r²SCAN gives Cu2IrGa (P4/mmm) a L* value of 78, an a* value of 3, a yellowness (b*) of 7 and a CIE 1976 a,b chroma of 8.
r²SCAN predicts that CeSc3Ru3 (R3m, rhombohedral) has a L* value of 79, an a* value of 1, a yellowness (b*) of 1 and a CIE 1976 a,b chroma of 1.
r²SCAN gives Heusler ScAg2In a L* value of 72, an a* value of 11, a yellowness (b*) of 0.00 and a CIE 1976 a,b chroma of 11.
r²SCAN+U gives Sr2FeSnO6 (Fm-3m) a L* value of 34, an a* value of -3, a yellowness (b*) of -13 and a CIE 1976 a,b chroma of 14.
r²SCAN gives Hf5PdSb3 (P63/mcm, hexagonal) a L* value of 78, an a* value of -1, a yellowness (b*) of 7 and a CIE 1976 a,b chroma of 7.
r²SCAN gives Sr2Zn4AlSi3 (P-4m2, tetragonal) a L* value of 76, an a* value of 0.00, a yellowness (b*) of -5 and a CIE 1976 a,b chroma of 5.
r²SCAN gives Ca6Al2NF (Fm-3m, cubic) a L* value of 64, an a* value of -2, a yellowness (b*) of -14 and a CIE 1976 a,b chroma of 14.
r²SCAN predicts that La2Mg4IrAg (Amm2, orthorhombic) has a L* value of 81, an a* value of 1, a yellowness (b*) of 2 and a CIE 1976 a,b chroma of 2.
r²SCAN predicts that Fe4RhPd4 (I4/mmm, tetragonal) has a L* value of 85, an a* value of 0.00, a yellowness (b*) of 1 and a CIE 1976 a,b chroma of 1.
r²SCAN gives Y3HfAl8 (R3m) a L* value of 83, an a* value of -2, a yellowness (b*) of 4 and a CIE 1976 a,b chroma of 5.
r²SCAN+rVV10 gives Zr2AsSe6 (C2/m, monoclinic) a L* value of 64, an a* value of 1, a yellowness (b*) of 0.00 and a CIE 1976 a,b chroma of 1.
r²SCAN gives Mg5Ir3 (Cmmm) a L* value of 84, an a* value of 0.00, a yellowness (b*) of 5 and a CIE 1976 a,b chroma of 5.
r²SCAN gives Ca2IrZn7 (P-4m2, tetragonal) a L* value of 86, an a* value of -1, a yellowness (b*) of 7 and a CIE 1976 a,b chroma of 7.
r²SCAN gives CrNiRh2 (Pmmm) a L* value of 86, an a* value of 1, a yellowness (b*) of 3 and a CIE 1976 a,b chroma of 3.
r²SCAN gives W2Mo (I4/mmm, tetragonal) a L* value of 80, an a* value of 0.00, a yellowness (b*) of 2 and a CIE 1976 a,b chroma of 2.
r²SCAN+U gives LiV2O4 (R-3m, rhombohedral) a L* value of 33, an a* value of -4, a yellowness (b*) of -17 and a CIE 1976 a,b chroma of 18.
r²SCAN predicts that NbVPd (P-1, triclinic) has a L* value of 83, an a* value of -1, a yellowness (b*) of 3 and a CIE 1976 a,b chroma of 4.
r²SCAN predicts that FeCoIr2 (I-4m2, tetragonal) has a L* value of 85, an a* value of -1, a yellowness (b*) of -2 and a CIE 1976 a,b chroma of 2.
r²SCAN predicts that ZrTi3C2S2 (P3m1, trigonal) has a L* value of 72, an a* value of 1, a yellowness (b*) of 11 and a CIE 1976 a,b chroma of 11.
r²SCAN+rVV10 predicts that CuNi2Te3 (P21/m, monoclinic) has a L* value of 75, an a* value of 0.00, a yellowness (b*) of 13 and a CIE 1976 a,b chroma of 13.
r²SCAN predicts that Hf2Rh3Ir3 (Pmmm) has a L* value of 77, an a* value of 7, a yellowness (b*) of 5 and a CIE 1976 a,b chroma of 9.
r²SCAN predicts that lutetium monosilicide (Cmcm, orthorhombic) has a L* value of 71, an a* value of -1, a yellowness (b*) of -4 and a CIE 1976 a,b chroma of 4.
r²SCAN gives La6MgAl5 (Cmmm, orthorhombic) a L* value of 81, an a* value of 1, a yellowness (b*) of -8 and a CIE 1976 a,b chroma of 8.
r²SCAN predicts that Ca3AgZn8 (R3m) has a L* value of 86, an a* value of 1, a yellowness (b*) of -1 and a CIE 1976 a,b chroma of 1.